crystal & symmetry & case & theory & remark & result \\
\hline
orthorhombic HfSrO3 & Pnma & strontium vacancy & DFT-HSE06 & - & E(2+/+) - E_VBM 0.75 eV; E_CBM - E(2+/+) 5.10 eV \\
monoclinic CdMg2Te3 & Cc & interstitial hydrogen atom & DFT-HSE06 & - & E(+/-) - E_VBM 1.36 eV; E_CBM - E(+/-) 1.35 eV \\
H-LaBO3 & P21/m & lanthanum vacancy & r2SCAN with HSE06 band edges & further charges may be stable & E(+/-) - E_VBM 0.84 eV; E_CBM - E(+/-) 5.41 eV; E(2-/3-) - E_VBM 1.91 eV; E_CBM - E(2-/3-) 4.35 eV \\
alpha-Al2O3 & - & carbon-yttrium pair (C_Al–Y_Al) & PBE0 & C_Al–Y_Al(-3) can rearrange into a lower defect; C_Al–Y_Al(-3) is lower with its parts further apart; C_Al–Y_Al(-3) has rearranged away from the named sites & E(-/3-) - E_VBM 6.48 eV \\
beta-GaNaO2 & - & substitutional chlorine impurity at the oxygen site, site 4a: 0.11 0.16 0.44 & r2SCAN with HSE06 band edges & - & E(+/0) - E_VBM 4.53 eV; E_CBM - E(+/0) 0.13 eV \\
monoclinic CdAg2SiTeSe3 & Cm & substitutional nickel impurity at the cadmium site & r2SCAN+rVV10 with HSE06 band edges & - & E(0/-) - E_VBM 0.81 eV; E_CBM - E(0/-) 0.40 eV \\
CaWO4 & I41/a & Ca on W's site & DFT-HSE06 & - & E(4+/2+) - E_VBM 1.13 eV; E_CBM - E(4+/2+) 4.55 eV; E(2+/+) - E_VBM 1.20 eV; E_CBM - E(2+/+) 4.48 eV; E(+/0) - E_VBM 1.71 eV; E_CBM - E(+/0) 3.98 eV \\
anatase TiO2 & I41/amd & N on O's site next to a vacancy of O & DFT-HSE06 & N_O–v_O(+7) may not be converged; N_O–v_O(+1) is lower with its parts further apart; a level of N_O–v_O may be missing & E(7+/+) - E_VBM 2.03 eV; E_CBM - E(7+/+) 1.62 eV \\
smirnite (Bi2O5Te) & - & oxygen vacancy, site 4a: 0 0 0.27 & r2SCAN+rVV10 with HSE06 band edges & further charges may be stable & E(2+/0) - E_VBM 2.47 eV; E_CBM - E(2+/0) 0.67 eV \\
chalcopyrite BeGeAs2 & - & substitutional aluminum impurity at the germanium site & r2SCAN with HSE06 band edges & - & E(0/-) - E_VBM 0.04 eV; E_CBM - E(0/-) 1.26 eV \\
Na3Sn2ClF6 & R-3c & F vacancy & DD-RSH-CAM & - & E(+/0) - E_VBM 4.44 eV; E_CBM - E(+/0) 1.40 eV; E(0/-) - E_VBM 4.75 eV; E_CBM - E(0/-) 1.09 eV \\
hexagonal ErPrH2Cl4 & P-6m2 & substitutional zirconium impurity at the erbium site & DFT-HSE06 & 4f levels left out & E(+/0) - E_VBM 3.47 eV; E_CBM - E(+/0) 1.53 eV \\
monoclinic InTm2Na3Se6 & C2/m & substitutional manganese impurity at the indium site & DD-RSH-CAM & 4f levels left out & E(+/0) - E_VBM 0.23 eV; E_CBM - E(+/0) 2.44 eV; E(0/-) - E_VBM 0.54 eV; E_CBM - E(0/-) 2.14 eV \\
triclinic Ga3ZnON3 & P1 & substitutional manganese impurity at the zinc site, site 1a: 0.49 0.5 0.5 & r2SCAN with HSE06 band edges & - & E(2+/+) - E_VBM 0.67 eV; E_CBM - E(2+/+) 1.94 eV; E(+/0) - E_VBM 1.38 eV; E_CBM - E(+/0) 1.23 eV \\
monoclinic Mo3BaO10 & P21/c & interstitial molybdenum & DFT-HSE06 & - & E(6+/5+) - E_VBM 1.30 eV; E_CBM - E(6+/5+) 2.46 eV; E(3+/2+) - E_VBM 2.66 eV; E_CBM - E(3+/2+) 1.10 eV \\
monoclinic P2Te2O9 & Cc & oxygen vacancy, site 4a: 0.07 0.09 0.17 & DD-RSH-CAM & - & E(2+/0) - E_VBM 4.02 eV; E_CBM - E(2+/0) 2.49 eV; E(0/-) - E_VBM 4.81 eV; E_CBM - E(0/-) 1.70 eV; E(-/2-) - E_VBM 5.00 eV; E_CBM - E(-/2-) 1.51 eV \\